SCAN predicts that Co4Se5S3 (R3, #146) (remark: doubtful: it includes the strain energy of another functional's geometry) has an excess enthalpy over a mechanical mixture of Pa-3 CoS2 and Pa-3 CoSe2 of 69.63 meV/atom.